Simulation summary

- amorphous indium tungsten oxide (In:W = 5:1 in atomic ratio) with interstitial hydrogen, 165-atom supercell, sample 4: HISS + transition-state theory with r²SCAN prefactors (remark: a learned potential made the glass; the activation energy is too high, to judge by measurements on In-Ga-Zn oxides) log D (base 10, D in cm²/s) at 100 °C with E$_{F}$ pinned at the CBM and trapping in the -1 charge state -21.5, log D (base 10, D in cm²/s) at 200 °C with E$_{F}$ pinned at the CBM and trapping in the -1 charge state -17.2, log D (base 10, D in cm²/s) at 300 °C with E$_{F}$ pinned at the CBM and trapping in the -1 charge state -14.4, log D (base 10, D in cm²/s) at 400 °C with E$_{F}$ pinned at the CBM and trapping in the -1 charge state -12.5
- an O vacancy in amorphous In-Ti oxide (In:Ti = 5:1), mean over 4 sites with 4 In around the O site: HSE (remark: a learned potential made the glass; probably too shallow; leaves out levels buried in the valence band; some of its traps are shallow in r2SCAN, and may ionise in a larger cell) filled Kohn-Sham defect level relative to the conduction band minimum, charge 0 -1.09 eV
- a free-standing (001) film of 6 cation layers cut from antipolar orthorhombic (Pbca) ZrO2, indexed on a 10.1 × 5.3 × 5.1 Å cell, bare, doped with 1 Sr for Zr and 1 O vacancy per 53 Å² cell, dopants in the middle layers: r²SCAN+rVV10 (remark: not checked against measurements; the doped film is only metastable) average effective coordination number of Sr 7.3, average bond length around strontium 2.477 Å, avg. Sr partial charge (Bader) 1.59 e, shortest Sr–V_O distance 2.09 Å, average change in host bond vectors far from the dopant sites 0.13 Å
- Si$_{3}$N$_{4}$ film on the Si(111) substrate, Si atom (bonded to 3 N at 1.76 to 1.87 Å and 1 Si at 2.50 Å; 2.1 Å from the defect's centre; 1.1 Å into the amorphous Si3N4 from the interface) at an N vacancy (charge -1; 1.2 Å into the amorphous Si3N4 from the interface) in a stack: HSE06 ΔSCF (remark: atoms' shifts narrowly missed their lab check; one small model of the interface; the frozen core made Si's shifts 12% too large in test molecules; includes this model's interface dipole) Si 2p core-level shift relative to the mean binding energy inside defect-free Si 0.54 eV
- ZrO$_{2}$ in the polar orthorhombic Pca2_1 phase, epitaxial constraint: polar phase (101), biaxial strain +1%, orientation chosen by lowest energy for this phase: r²SCAN (remark: not checked against measurements) energy above the polar Pca2_1 film -0.4 meV per formula unit
- α-cristobalite SiO$_{2}$(101) with a single-silanol density of 4.9 nm⁻², band of the antisymmetric Si-O stretch of O bonded to two Si (one mode per cell) at the reacting site before the step O-SiMe3* + Si2Cl6 → O-Si(SiCl3)Cl2* + SiMe3Cl (earlier: SiMe3(NMe2) binds at O-H and loses NMe2 as HNMe2; SiCl3 = trichlorosilyl), cell area 1.6 nm²: rev-vdW-DF2 (remark: not checked against measurements) IR intensity per cell with the field normal to the surface 360 km/mol
- oxidative addition reaction [Rh(acac)] + H$_{2}$S → [RhH(acac)(SH)] in the gas phase, acac: acetylacetonate: transition-state theory with Eckart tunneling on ωB97M-V//ωB97X-D3(BJ) (remark: this method missed its lab check on rates; in ωB97M-V at 300 °C it's limited by collisions, so only an upper bound; a ground state's spin is unsure; needs a change of spin, so may be far slower; overstated, as the saddle lies below the reactants; may be far slower at low pressure) singlet-channel log₁₀[k$_{∞}$(100 °C)/(cm³ molecule⁻¹ s⁻¹)] -9.4, singlet-channel log₁₀[k$_{∞}$(200 °C)/(cm³ molecule⁻¹ s⁻¹)] -9.3, singlet-channel log₁₀[k$_{∞}$(300 °C)/(cm³ molecule⁻¹ s⁻¹)] -9.3, singlet-channel log₁₀[k$_{∞}$(400 °C)/(cm³ molecule⁻¹ s⁻¹)] -9.3
- hexagonal La2O3 (P-3m1), Ge on La's site next to Si on La's site, charge +1, spin 1/2, about C1 symmetry, nucleus: Ge with 3 O at 1.80 to 1.87 Å, part of the defect and with the most spin: DD-PBE0 on HSE06 geometries (remark: this charge is never the stable one) C$_{Q}$(⁷³Ge) -27.4 MHz, atomic spin population (Voronoi partitioning) 0.490 electrons
- reaction Co(tmeda)* → Co* + tmeda* on Co/Si-terminated CoSi2(110), tmeda: tetramethylethylenediamine: harmonic transition-state theory on rev-vdW-DF2 (remark: this method missed its lab check on barriers; the saddle is mainly another motion than the bond's breaking) log10(k$_{f}$/s⁻¹) at 200 °C 7.5, log10(k$_{f}$/s⁻¹) at 300 °C 8.5, log10(k$_{f}$/s⁻¹) at 400 °C 9.1, 300 °C reverse rate constant per site at unit coverages, log10(k/s⁻¹) 3.8
- O-adsorbed Au(111) (θ = 4.6 O/nm², initially adsorbate-free surface), 0.87 nm² surface cell: r²SCAN+rVV10 (remark: a rebuilt layer, which a real surface needn't reach; from a provisional projection) baseline mean ICOHP per surviving Au–Au back bond, prior to modification, surface Au that goes on to bond 1 added O -0.68 eV, final-state average ICOHP of the unbroken back bonds to Au of surface Au atoms having 1 added O neighbours -0.64 eV
- aqueous half-reaction [WOF2(OH)2]⁻ + H2O + e⁻ ⇌ [WF2(OH)4]²⁻: r²SCAN-D4/SMD//B3LYP-D4 with 12 explicit outer waters (remark: the method's mean absolute error on like measurements is 0.30 V) standard reduction potential E° versus the standard hydrogen electrode -1.38 V
- non-crystalline Ga$_{2}$O$_{3}$, Ga atom (bonded to 4 O at 1.84 to 1.93 Å), no defects, quench #5: LAK on r²SCAN geometries (remark: such values missed their lab check; a learned potential made the glass) C_Q(⁷¹Ga) -16.2 MHz
- a-Si:H with C_H = 10 at.% (simulation cell: H$_{12}$Si$_{108}$), reaction Si-H + HBr → Si-Br + H2 of one molecule with one Si-H bond, at one 1.49 Å bond picked for a low transition state, with the attacked Si bonded to H at 1.49, Si at 2.32, Si at 2.32 and Si at 2.35 Å, and the leaving H to 1 Si, at the transition state: r²SCAN+rVV10 (remark: a learned potential made the glass; other bonds change too; the highest of 3 saddles; a higher saddle may lie on the way) net Bader charge of the silicon atom under attack -0.02 e, leaving H Bader charge -0.47 e, q$_{Bader}$(Br of the molecule) -0.45 e, AIM charge on the hydrogen atom being transferred 0.25 e
- the reaction Al(CH3)3* → Al(CH3)2* + CH3* on Mo(321) precovered with 3.6 N(CH3)2 per nm², 1.11 nm² cell: r²SCAN+rVV10//rev-vdW-DF2 (remark: the same calculation in rev-vdW-DF2 missed its lab check on clean surfaces' barriers; the layer rearranges into a higher form than its reference, and a lower one may exist; the clean surface's value is doubtful) transition-state destabilisation relative to the clean surface, both energies referenced to the gas (positive = less stable) 1.87 eV
- tetragonal (P42/nmc) ZrO$_{2}$:Y with Y at a cation-site fraction of 12.5% and compensating V_O at an O-site fraction of 3.12%, film constrained in plane to the (111) net of the polar phase, biaxially strained by +2%, own lowest-energy orientation, alloy modeled by one Zr$_{28}$Y$_{4}$O$_{62}$ SQS: HSE06 on r²SCAN+rVV10 geometries (remark: the same calculation in r2SCAN+rVV10 missed its lab check; the polar phase is strongly distorted; a more distorted form of the stress-free polar phase is lower; the tetragonal cell is distorted, and is tetragonal only on average) energy above the polar Pca2_1 film -32.9 meV per formula unit
- amorphous In-Ga oxide (In:Ga = 3:1), In atom (bonded to 5 O; to 6 O without the defect; 2.58 Å from the defect) at interstitial H (charge +1; as a hydroxyl; nearest metals Ga at 2.2 Å, In at 2.6 Å, In at 2.6 Å, In at 2.7 Å and In at 2.7 Å): r²SCAN (remark: not checked against measurements; a learned potential made the glass; without the cell's charged background, about 0.2 eV higher per unit of positive charge; with the core hole its sign may differ) In 1s BE shift (initial state only) vs. mean In BE of the defect-free film 0.75 eV, In 1s BE shift (initial state only, same atom, defective minus pristine) 0.20 eV